Computed values

Y2ThFeC3 (P4/mmm) by r2SCAN meta-GGA → ΔEf -0.3 eV per atom